First-principles data

r²SCAN+rVV10 run on Pnma YCrO3(100) on R-3m B6P(10-11) finished: shortest distance across the interface = 1.45 angstrom, interfacial dipole energy = -2.44 eV
r²SCAN+rVV10 run on P6/mmm LaCu2(10-11) on P-31m CaSb2O6(10-12) finished: shortest distance across the interface = 1.90 angstrom, interfacial dipole energy = -1.31 eV
r²SCAN+rVV10 run on cubic iron monosilicide (100) covered by cubic titanium nitride (100) finished: shortest distance across the interface = 1.89 angstrom, interfacial dipole energy = -1.77 eV
r²SCAN+rVV10 run on orthorhombic Cu₂HgSiS₄(010) covered by cubic aluminum(111) finished: shortest distance across the interface = 2.44 angstrom, interfacial dipole energy = -0.406 eV